Formula, Case, Theory, Remark, Segregation energy from a substitutional site in bulk RuAl (negative if bound) [eV]
P substituting for Al at the Σ7 (321)[-111] symmetric tilt grain boundary in CsCl-type RuAl, "substituting for Al 2.2 Å from the boundary plane, one solute atom per 1.00 nm²", r²SCAN, not checked against measurements, -0.27